We ran r2SCAN+rVV10 on monoclinic SmPr2Na3Se6 (space group C2/m, no. 12) and found that its volume is 26.9 Å³ per atom.